HISS predicts that In on Hf's site next to interstitial H in monoclinic HfO2 (P21/c) (net spin 1 μB at charge +1 and 0 μB at charge 0) (remark: such values missed their lab check) has a vertical emission energy if radiative (electron capture at charge +1) of 4.07 eV.

r2SCAN predicts that Sn on Y's site in cubic Y2O3 (Ia-3) (on the Y site with 6 O neighbours at a mean 2.28 Å, net spin 0 μB at charge +1 and 1 μB at charge 0) (remark: one charge is never the lowest (negative U); the host also self-traps holes; such energies were too low in their lab check) has a vertical emission energy if radiative (hole capture at charge 0) of 2.30 eV.

r2SCAN gives Au on Si's site in 3C-SiC (F-43m) (net spin 2 μB at charge +1 and 3 μB at charge 0) (remark: such energies were too low in their lab check) a vertical emission energy if radiative (electron capture at charge +1) of 1.18 eV, a vertical photoionization energy (electron release from charge 0) of 1.56 eV, a vertical emission energy if radiative (hole capture at charge 0) of 0.16 eV and a vertical photoionization energy (hole release from charge +1) of 0.54 eV.